According to r2SCAN, orthorhombic Mn5SrP3 (space group Cmcm) has a Vzz at the Sr nucleus of -1.95 ×10²¹ V/m², a ηQ(Sr) of 0.17, a modulus of the strontium nuclear quadrupole coupling e²Qq/h of 14.3 MHz and a highest nuclear quadrupole resonance frequency of strontium of 2.39 MHz.
At the r2SCAN level, Sc6Sn2C (space group Fm-3m) shows a Vzz at the Sc nucleus of -7.02 ×10²¹ V/m², a ηQ(Sc) of 0.00, a modulus of the scandium nuclear quadrupole coupling e²Qq/h of 37.4 MHz, a highest nuclear quadrupole resonance frequency of scandium of 8.00 MHz, a Vzz at the Sn nucleus of 0.00 ×10²¹ V/m² and a Vzz at the C nucleus of 0.00 ×10²¹ V/m².
At the r2SCAN+rVV10 level, tetragonal TlCs4SbCl12 (space group I41/amd) shows a Vzz at the Cs nucleus of -3.22 ×10²¹ V/m², a ηQ(Cs) of 0.16, a modulus of the cesium nuclear quadrupole coupling e²Qq/h of 0.267 MHz, a highest nuclear quadrupole resonance frequency of cesium of 0.057 MHz, a Vzz at the Tl nucleus of -1.49 ×10²¹ V/m² and a ηQ(Tl) of 0.00.
At the r2SCAN level, Ba2Mg4ZnGa3 (space group P-4m2) shows a Vzz at the Ba nucleus of 3.46 ×10²¹ V/m², a ηQ(Ba) of 0.21, a modulus of the barium nuclear quadrupole coupling e²Qq/h of 19.8 MHz and a highest nuclear quadrupole resonance frequency of barium of 9.96 MHz.
At the r2SCAN+U level, CrF3 (space group Pnma) shows a Vzz at the Cr nucleus of -0.27 ×10²¹ V/m², a ηQ(Cr) of 0.77, a modulus of the chromium nuclear quadrupole coupling e²Qq/h of 0.977 MHz and a highest nuclear quadrupole resonance frequency of chromium of 0.534 MHz.
According to r2SCAN+U, orthorhombic PuNaRb2Br5 (space group Cmc21) has a Vzz at the Na nucleus of 0.90 ×10²¹ V/m², a ηQ(Na) of 0.66, a modulus of the sodium nuclear quadrupole coupling e²Qq/h of 2.27 MHz and a highest nuclear quadrupole resonance frequency of sodium of 1.22 MHz.
At the r2SCAN+rVV10 level, SrAu2SiTe4 (space group I222) shows a Vzz at the Te nucleus of -39.9 ×10²¹ V/m² and a ηQ(Te) of 0.96.
At the r2SCAN level, Mg2PtCu (space group P4/mmm) shows a Vzz at the Mg nucleus of -1.10 ×10²¹ V/m², a ηQ(Mg) of 0.77, a modulus of the magnesium nuclear quadrupole coupling e²Qq/h of 5.28 MHz, a highest nuclear quadrupole resonance frequency of magnesium of 1.45 MHz, a Vzz at the Cu nucleus of 1.00 ×10²¹ V/m² and a ηQ(Cu) of 0.00.
At the r2SCAN+rVV10 level, tetragonal C24H24BN (space group I-42m) shows a Vzz at the B nucleus of 0.04 ×10²¹ V/m², a ηQ(B) of 0.00, a modulus of the boron nuclear quadrupole coupling e²Qq/h of 0.039 MHz, a highest nuclear quadrupole resonance frequency of boron of 0.020 MHz, a Vzz at the N nucleus of -0.088 ×10²¹ V/m² and a ηQ(N) of 0.00.
At the r2SCAN level, CaNi5 (space group P6/mmm) shows a Vzz at the Ca nucleus of 2.42 ×10²¹ V/m², a ηQ(Ca) of 0.00, a modulus of the calcium nuclear quadrupole coupling e²Qq/h of 2.39 MHz and a highest nuclear quadrupole resonance frequency of calcium of 0.511 MHz.
At the r2SCAN level, rhombohedral Al2Fe15Y2 (space group R-3m) shows a Vzz at the Y nucleus of 4.38 ×10²¹ V/m², a ηQ(Y) of 0.00, a Vzz at the Al nucleus of 0.76 ×10²¹ V/m², a ηQ(Al) of 0.00, a modulus of the aluminum nuclear quadrupole coupling e²Qq/h of 2.70 MHz and a highest nuclear quadrupole resonance frequency of aluminum of 0.809 MHz.
At the r2SCAN+U level, orthorhombic NpMnCsCl6 (space group Imma) shows a Vzz at the Cs nucleus of 3.24 ×10²¹ V/m², a ηQ(Cs) of 0.95, a modulus of the cesium nuclear quadrupole coupling e²Qq/h of 0.268 MHz, a highest nuclear quadrupole resonance frequency of cesium of 0.052 MHz, a Vzz at the Mn nucleus of -3.63 ×10²¹ V/m² and a ηQ(Mn) of 0.01.
At the r2SCAN+rVV10 level, triclinic C8H5BrO4 (space group P-1) shows a Vzz at the Br nucleus of 81.7 ×10²¹ V/m², a ηQ(Br) of 0.26, a modulus of the bromine nuclear quadrupole coupling e²Qq/h of 610 MHz and a highest nuclear quadrupole resonance frequency of bromine of 308 MHz.
At the r2SCAN+rVV10 level, AlAsS4 (space group I222) shows a Vzz at the Al nucleus of -1.10 ×10²¹ V/m², a ηQ(Al) of 0.42, a modulus of the aluminum nuclear quadrupole coupling e²Qq/h of 3.89 MHz, a highest nuclear quadrupole resonance frequency of aluminum of 1.13 MHz, a Vzz at the As nucleus of -0.44 ×10²¹ V/m² and a ηQ(As) of 0.03.
At the r2SCAN+U+rVV10 level, Cu3CdCl8 (space group C2/m) shows a Vzz at the Cd nucleus of 11.9 ×10²¹ V/m² and a ηQ(Cd) of 0.25.
At the r2SCAN+rVV10 level, SbCl2F5 (space group P-1) shows a Vzz at the Sb nucleus of 35.8 ×10²¹ V/m², a ηQ(Sb) of 0.07, a modulus of the antimony nuclear quadrupole coupling e²Qq/h of 470 MHz, a highest nuclear quadrupole resonance frequency of antimony of 141 MHz, a Vzz at the Cl nucleus of 56.0 ×10²¹ V/m² and a ηQ(Cl) of 0.02.
At the r2SCAN level, monoclinic V2CuSe4 (space group Pm) shows a Vzz at the Cu nucleus of 1.00 ×10²¹ V/m², a ηQ(Cu) of 0.88, a modulus of the copper nuclear quadrupole coupling e²Qq/h of 5.32 MHz and a highest nuclear quadrupole resonance frequency of copper of 2.99 MHz.
According to r2SCAN, hexagonal Ga2Cu3Sr (space group P6/mmm) has a Vzz at the Sr nucleus of 1.39 ×10²¹ V/m², a ηQ(Sr) of 0.00, a modulus of the strontium nuclear quadrupole coupling e²Qq/h of 10.3 MHz, a highest nuclear quadrupole resonance frequency of strontium of 1.71 MHz, a Vzz at the Cu nucleus of 0.93 ×10²¹ V/m² and a ηQ(Cu) of 0.35.
According to r2SCAN, Sc6PdP2Se3 (space group C2/m) has a Vzz at the P nucleus of 0.14 ×10²¹ V/m² and a ηQ(P) of 0.34.
According to r2SCAN+rVV10, orthorhombic Cd2MgSe3 (space group Imm2) has a Vzz at the Mg nucleus of 0.136 ×10²¹ V/m², a ηQ(Mg) of 0.90, a modulus of the magnesium nuclear quadrupole coupling e²Qq/h of 0.656 MHz, a highest nuclear quadrupole resonance frequency of magnesium of 0.176 MHz, a Vzz at the Cd nucleus of -0.36 ×10²¹ V/m² and a ηQ(Cd) of 0.59.
According to r2SCAN, orthorhombic Pd2Ca2P (space group Immm) has a Vzz at the Ca nucleus of 2.45 ×10²¹ V/m², a ηQ(Ca) of 0.38, a modulus of the calcium nuclear quadrupole coupling e²Qq/h of 2.41 MHz, a highest nuclear quadrupole resonance frequency of calcium of 0.510 MHz, a Vzz at the P nucleus of -2.89 ×10²¹ V/m² and a ηQ(P) of 0.70.
According to r2SCAN+rVV10, tetragonal Ag2BaSb2 (space group P4/nmm) has a Vzz at the Ba nucleus of 2.71 ×10²¹ V/m², a ηQ(Ba) of 0.00, a modulus of the barium nuclear quadrupole coupling e²Qq/h of 15.5 MHz and a highest nuclear quadrupole resonance frequency of barium of 7.73 MHz.
According to r2SCAN, Rb2SrMgH6 (space group Fm-3m) has a Vzz at the Rb nucleus of 0.00 ×10²¹ V/m², a Vzz at the Sr nucleus of 0.00 ×10²¹ V/m², a Vzz at the Mg nucleus of 0.00 ×10²¹ V/m², a Vzz at the H nucleus of 0.45 ×10²¹ V/m², a ηQ(H) of 0.00 and a modulus of the hydrogen nuclear quadrupole coupling e²Qq/h of 0.031 MHz.
At the r2SCAN level, EuCu2Ga3 (space group P6/mmm) shows a Vzz at the Eu nucleus of 7.59 ×10²¹ V/m², a ηQ(Eu) of 0.00, a modulus of the europium nuclear quadrupole coupling e²Qq/h of 166 MHz, a highest nuclear quadrupole resonance frequency of europium of 49.7 MHz, a Vzz at the Cu nucleus of -0.57 ×10²¹ V/m² and a ηQ(Cu) of 0.00.
According to r2SCAN, cubic Zn2Zr3O (space group P4132) has a Vzz at the Zr nucleus of 4.75 ×10²¹ V/m², a ηQ(Zr) of 0.88, a modulus of the zirconium nuclear quadrupole coupling e²Qq/h of 20.2 MHz, a highest nuclear quadrupole resonance frequency of zirconium of 5.45 MHz, a Vzz at the Zn nucleus of -3.94 ×10²¹ V/m² and a ηQ(Zn) of 0.00.
According to r2SCAN, Ag6Au2In (space group C2/c) has a Vzz at the In nucleus of -3.94 ×10²¹ V/m², a ηQ(In) of 0.97, a modulus of the indium nuclear quadrupole coupling e²Qq/h of 73.6 MHz and a highest nuclear quadrupole resonance frequency of indium of 11.3 MHz.
According to r2SCAN, tetragonal CoLaBN (space group P4/nmm) has a Vzz at the La nucleus of 0.48 ×10²¹ V/m², a ηQ(La) of 0.00, a modulus of the lanthanum nuclear quadrupole coupling e²Qq/h of 2.37 MHz, a highest nuclear quadrupole resonance frequency of lanthanum of 0.509 MHz, a Vzz at the Co nucleus of 4.50 ×10²¹ V/m² and a ηQ(Co) of 0.00.
According to r2SCAN+rVV10, monoclinic Sc5YSb6 (space group C2/m) has a Vzz at the Y nucleus of -0.14 ×10²¹ V/m² and a ηQ(Y) of 0.87.
At the r2SCAN level, tetragonal MnNbTi2 (space group P4/mmm) shows a Vzz at the Ti nucleus of 0.54 ×10²¹ V/m², a ηQ(Ti) of 0.00, a modulus of the titanium nuclear quadrupole coupling e²Qq/h of 3.21 MHz, a highest nuclear quadrupole resonance frequency of titanium of 0.689 MHz, a Vzz at the Nb nucleus of -3.29 ×10²¹ V/m² and a ηQ(Nb) of 0.00.
At the r2SCAN level, tetragonal Pa2LiKS5 (space group I4/mcm) shows a Vzz at the K nucleus of -0.44 ×10²¹ V/m², a ηQ(K) of 0.00, a modulus of the potassium nuclear quadrupole coupling e²Qq/h of 0.640 MHz, a highest nuclear quadrupole resonance frequency of potassium of 0.320 MHz, a Vzz at the Li nucleus of -0.077 ×10²¹ V/m² and a ηQ(Li) of 0.00.
At the r2SCAN+rVV10 level, RbMnSe2 (space group I-4m2) shows a Vzz at the Rb nucleus of -2.53 ×10²¹ V/m², a ηQ(Rb) of 0.00, a modulus of the rubidium nuclear quadrupole coupling e²Qq/h of 8.17 MHz, a highest nuclear quadrupole resonance frequency of rubidium of 4.08 MHz, a Vzz at the Mn nucleus of 0.72 ×10²¹ V/m² and a ηQ(Mn) of 0.00.
According to r2SCAN, Ag5Au12Ga2 (space group C2/m) has a Vzz at the Ga nucleus of -4.04 ×10²¹ V/m², a ηQ(Ga) of 0.50, a modulus of the gallium nuclear quadrupole coupling e²Qq/h of 16.7 MHz and a highest nuclear quadrupole resonance frequency of gallium of 8.70 MHz.